Formula & Space group & Case & Method & Remark & Result \\
\hline
AuBiPd2 & - & thin film exposing the (110) face, ≈9-Å-thick layer & DFT-PBEsol & - & a-axis lattice constant 4.645 Å; unit-cell parameter b 6.569 Å; mean NN distance 2.776 Å; distance between the outermost atomic planes 7.496 Å \\
PtTe & R-3m & Se substituting for Pt, 1 in 14 & hybrid DFT (HSE06) & doubtful: it includes the strain energy of another functional's geometry & ΔE_sub 1.6 eV \\
Na4O5U & I4/m, #87 & - & DD-RSH-CAM & - & calculated largest spacing between adjacent energy levels near the Fermi level 6.496 eV; calculated occupied-unoccupied gap 6.496 eV \\
Ag2Au6In (010) surface & C2/m, #12 & film 6.3 angstroms in thickness & DFT (r2SCAN) & - & mean NN distance 2.861 Å; geometric slab thickness excluding atomic radii 4.686 Å; closest atom–atom distance 2.832 Å \\
Ga3AlN3As & Cm & neutral F interstitial, 32-atom cell & r²SCAN+D3(BJ)-ATM & - & density of states within about 0.4 eV of the Fermi energy 0.051 states/eV per atom \\
Hf2Si & I4/mcm, #140 & Pt(Hf) center, 1-in-16 replacement & OFR2 & doubtful: it includes the strain energy of another functional's geometry & ΔE_sub 0.7 eV \\
CoPPd & P4/nmm, #129 & - & DFT (r2SCAN) & - & density of states within about 0.2 eV of the Fermi energy 0.253 states/eV per atom \\
AlB2N2P (100) surface & I-4m2, #119 & film 7.4 angstroms in thickness & HISS & doubtful: it includes the strain energy of another functional's geometry & surface energy per unit area 1.6 J/m2 \\
In6P5As & C2 & neutral In vacancy (site 2 of 3), 36-atom cell, from the pure elements & hybrid DFT (HSE06) & doubtful: it includes the strain energy of another functional's geometry & energy of formation 5.3 eV \\
Al2CuZr & P4/mmm, #123 & V(Cu)[0] center, 32-atom supercell, referenced to the pure elements & PET-OMAD-S (machine-learned potential) & - & energy of formation 1.5 eV \\
Ca3LaTe8Y3 & R-3m, #166 & Te(Ca)[0] center, 30-atom supercell, referenced to the pure elements & DFT (r2SCAN) & doubtful: the cell, or its vacuum, may be too small for this result & energy of formation 3.0 eV \\
2H-WS2 & P63/mmc & Sn substituting for W, 1 in 8 & DFT (LDA) & doubtful: it includes the strain energy of another functional's geometry & ΔE_sub 5.5 eV \\
Cu2O & Pn-3m, #224 & Ru(Cu) center, 1-in-16 replacement & DFT (LDA) & doubtful: the moment doesn't fit the electron count, so bands are partly filled on this k-mesh & net spin magnetisation per cell 2.567 Bohr magnetons; max. atomic spin moment m_s 1.520 Bohr magnetons \\
TaSi2 & P3212 & Mg substituting for Ta, 1 in 9 & OFR2 & doubtful: it includes the strain energy of another functional's geometry & ΔE_sub 2.6 eV \\
CuIrTi4 & - & thin film exposing the (110) face, ~8 Å thick, outermost Cu replaced by Au & DFT-PBEsol & - & magnetic moment 0.1 μ_B/atom \\
Mo2Ti (11-20) surface & P-3m1, #164 & film 8.8 angstroms in thickness & r²SCAN+rVV10+SOC & - & density of states within about 0.2 eV of the Fermi energy 1.059 states/eV per atom \\
Ba2CoTaO6 & Fm-3m & Hf substituting for Ta, 1 in 4 & DFT-PBEsol & - & density of states within about 0.4 eV of the Fermi energy 0.413 states/eV per atom; DOS spin polarization near E_F -21.65 %; net spin magnetisation per cell 0.984 Bohr magnetons; max. atomic spin moment m_s 0.237 Bohr magnetons \\
HfZr4N4 & I4/m & - & hybrid DFT (HSE06) & - & density of states within about 0.4 eV of the Fermi energy 0.340 states/eV per atom \\
Al3Ca3Ge2Pd & P-62m, #189 & - & DFT-PBEsol & - & bulk modulus B_0 71 GPa \\
Mo6Ta5Zr & C2/m, #12 & V(Mo)[0] center (14-fold site), 24-atom supercell & DFT (r2SCAN) & doubtful: the result may have an error that comes from the set-up or the analysis & average outward displacement of the defect's nearest neighbors -0.015 Å \\
Al2S2Se & C2/m, #12 & free-standing 2D crystal, 2-layer & HSE06+D3 & doubtful & m_e* 0.30 m_e \\
Fe3Ni2Pt4 (100) surface & C2/m, #12 & film 3.9 angstroms in thickness & DFT-PBEsol & - & surface energy per unit area 2.4 J/m2 \\
C2Hf3N5Nb4 & P1, #1 & P(N) center (site 3 of 5), 1-in-10 replacement & DFT (LDA) & doubtful: it includes the strain energy of another functional's geometry & ΔE_sub 4.4 eV \\
Cs2Ga3 (101) surface & I4/mmm, #139 & film 5.8 angstroms in thickness & BEEF-vdW & doubtful: it includes the strain energy of another functional's geometry & surface energy per unit area 0.1 J/m2 \\